DFT results

* TiNbAlC (P-6m2), +1% uniaxial strain along [0001]: PBEsol (remark: without LO-TO splitting) top zone-centre optical mode 658 cm⁻¹